Simulation summary

[MS-PBEl] triclinic AlGaZnS₃O (P1) (remark: doubtful: it includes the strain energy of another functional's geometry): enthalpy of mixing ΔH_mix from the I4̄ end members ZnGaAlS₄ and ZnGaAlO₄ = 41.09 meV per atom